{"compound": "Be2Zn3S5", "space_group": "R3m", "system": "at 2.5 GPa", "method": "GGA-PBEsol", "harmonic mean of the directional hole effective masses [m₀]": 0.488}